Simulation summary

Compound, System, Method, Remark, Result
"NH₃(ads) → NH₂(ads) + H(ads) on Ru(101̄5) with 1.2 nm⁻² of preadsorbed 2,4-dimethylpentadienyl", "1.69 nm² cell, dmpd: 2,4-dimethylpentadienyl", optB88-vdW//rev-vdW-DF2, the same calculation in rev-vdW-DF2 missed its lab check on clean surfaces' barriers, forward activation barrier from the adsorbed reactant 0.98 eV; reverse barrier referenced to the products adsorbed separately 1.51 eV
Al–Cl bond cleavage in Al(N(CH₃)₂)Cl* to give Al(N(CH₃)₂)* and Cl* on Al-terminated NiAl(100), -, optB88-vdW//rev-vdW-DF2, the same calculation in rev-vdW-DF2 missed its lab check, forward activation barrier from the adsorbed reactant 0.51 eV
reaction MoO2(acac)2* → MoO2(CH3C(O)CHC(CH2)O)(acac)* + H* on Mo(321) precovered with 5.4 CO per nm², "1.67 nm² cell, acac: acetylacetonate", optB88-vdW//rev-vdW-DF2, "the same calculation in rev-vdW-DF2 missed its lab check on clean surfaces' barriers; the surface itself rearranges; the layer rearranges into a higher form than its reference, and a lower one may exist", forward activation barrier from the adsorbed reactant 0.98 eV; apparent activation energy relative to the gas-phase reactant -4.07 eV
(CH₃)₂NNH₂* → CH₃N(CH₂)NH₂* + H* on Rh(111) already carrying 9.9 × 10¹⁴ F adatoms/cm², 1.01 nm² cell, optB88-vdW//rev-vdW-DF2, the same calculation in rev-vdW-DF2 missed its lab check on clean surfaces' barriers, "forward activation barrier from the adsorbed reactant 0.43 eV; ETS(covered) − ETS(clean), both relative to the gas phase -1.86 eV"
the reaction Ir(EtCp)(chd)* → Ir(EtCp)* + chd* on Ir(211) precovered with 5.5 H per nm², "1.82 nm² cell, chd: 1,3-cyclohexadiene", optB88-vdW//rev-vdW-DF2, "the same calculation in rev-vdW-DF2 missed its lab check on clean surfaces' barriers; an adsorbate's ring lies on the surface, and has nearly left its metal; DFT didn't follow the whole path; the saddle is mainly another motion than the bond's breaking", forward activation barrier from the adsorbed reactant 1.48 eV